Computed values

1. L12 VPd3, Ge substituting for Pd (Ge_Pd), substitution level 1/24: HSE06 (remark: doubtful) substitution energy -3.05 eV
2. Sc2SbBi (Pbcm), Ge substituting for Bi, 1 in 8: MACE-MPA-0 (machine-learned potential) substitution energy 0.40 eV
3. monoclinic Ba2BiTaO6, As substituting for Bi (As_Bi), substitution level 1/4: HSE06 (remark: doubtful: it includes the strain energy of another functional's geometry) substitution energy -0.56 eV
4. trigonal Bi2STeCl2 (#156), Br substituting for Cl (Br_Cl) (site 1 of 2), substitution level 1/8: LDA (remark: doubtful: it includes the strain energy of another functional's geometry) substitution energy 0.17 eV
5. WC-type MoC, Zr substituting for Mo (Zr_Mo), substitution level 1/18: r²SCAN+rVV10 substitution energy 0.74 eV
6. rhombohedral Li4CuBr5 (#160), Te substituting for Br (Te_Br) (site 3 of 5), substitution level 1/15: PBEsol substitution energy 1.37 eV
7. ZrTe (P-6m2), S substituting for Te, 1 in 18: rMS-RPBEl (remark: doubtful: it includes the strain energy of another functional's geometry) substitution energy -0.55 eV
8. tetragonal CdIn2O4 (#141), Pd substituting for In (Pd_In), substitution level 1/8: AM05 (remark: doubtful: it includes the strain energy of another functional's geometry) substitution energy 3.44 eV
9. hexagonal W2Ru3Ir3 (#187), Mo substituting for W (Mo_W) (site 1 of 2), substitution level 1/6: rMS-RPBEl (remark: doubtful: it includes the strain energy of another functional's geometry) substitution energy 0.07 eV
10. tetragonal AgCu2PS4 (#121), Cd substituting for Cu (Cd_Cu), substitution level 1/8: MACE-MPA-0+D3(BJ) (machine-learned potential) substitution energy 0.11 eV
11. ordered inverse spinel Mg2TiO4, Pt substituting for Mg (Pt_Mg) (6-fold site), substitution level 1/8: r²SCAN+D3(BJ) substitution energy 7.28 eV
12. hexagonal Nb2CN (#187), As substituting for N (As_N) (site 2 of 2), substitution level 1/12: r²SCAN+D3(BJ)-ATM substitution energy 4.45 eV